Simulation summary

a single gas-phase pair of neutral Al and Sb atoms (lowest electronic state found, positive when Sb carries the partial positive charge) was studied in scalar-relativistic r²SCAN (remark: the basis may hold a barely bound electron too tightly), where its μ(R = 0.4 Å) equals -0.63 D.